DFT results

| Crystal | Symmetry | System | Theory | Theoretical band gap [eV] |
|---|---|---|---|---|
| (11-20) rhombohedral GaBAs2 surface | No. 160 | 3.7 Å thick | LDA | 1.41 |
| monoclinic SnPtS2Se2 | No. 6 | atomically thin sheet, number of layers: 3 | vdW-DF-cx | 0.57 |
| Cd3Zn3S4Se2 | P3m1 | - | LDA | 1.01 |
| (0001) hexagonal SiSn surface | No. 187 | 14.1 Å thick hydrogen-passivated film | GGA-PBEsol | 0.16 |